First-principles data

PBE predicts that ordered In<sub>0.5</sub>Ga<sub>0.5</sub>P (P3m1, No. 156) (+3.6% [1-100]/[11-20] shear strain) has a computed min. direct gap of 0.363 eV. As measured, unstrained In0.5Ga0.5P (alloy, F-43m) has a band gap of 1.9 eV (298 K, direct, random alloy (disordered Ga/In)).